DFT results

We ran PET-OMAD-S (machine-learned potential) on Cd substituting for Ca in Ca4GeP (P4/mmm) (1 in 16) and found that its substitution energy is 0.9 eV. When Sc at the Hf position (site 2 of 2) in Ru4TaHf3 (P4/mmm) (1 out of 12) is calculated with r2SCAN, the substitution energy is -0.4 eV. When Mo at the In position (site 2 of 2) in epsilon-InSe (1 out of 16) is calculated with HSE06 (remark: doubtful: it includes the strain energy of another functional's geometry), the substitution energy is 2.8 eV. When the (0001) surface of La2Pd6B (P-3m1) (10.6 Å film) is calculated with HSE06, the computed band gap is 0.0 eV.